DFT results

TPSS gives MoP [Fm-3m] a N(E) within ~0.2 eV of EF of 1.202 states/eV per atom and a mean carrier speed at the Fermi energy of 3.888 10⁵ m/s.
PBE gives Fe5Ni [P-3m1] a N(E) within ~0.2 eV of EF of 1.053 states/eV per atom, a near-EF spin polarization of -60.91 % and a largest local spin magnetic moment μ_spin of 2.556 μ_B.
LDA predicts that B2 MgAg [Pm-3m] has a N(E) within ~0.2 eV of EF of 0.285 states/eV per atom and a mean carrier speed at the Fermi energy of 12.90 10⁵ m/s.
PBEsol predicts that CsCl-type TiCu (relaxed from P4/mmm) (remark: doubtful) has a N(E) within ~0.2 eV of EF of 1.938 states/eV per atom.
LDA gives corundum-type Ti2O3 (remark: doubtful) a N(E) within ~0.2 eV of EF of 0.414 states/eV per atom.
PBE predicts that SrCo2Ge2 [I4/mmm] has a N(E) within ~0.2 eV of EF of 0.486 states/eV per atom.
r2SCAN gives HfTi3Si2Ge2 [Pmmm] a N(E) within ~0.2 eV of EF of 0.508 states/eV per atom.
PBEsol gives Ni3Sn2Sb2 [Cm] ((001) plane strained biaxially by -1.6%) a N(E) within ~0.2 eV of EF of 0.399 states/eV per atom, a strain energy Es of 5.436 meV per atom and an average of the two in-plane principal stresses (tension taken as positive) of -3.007 GPa.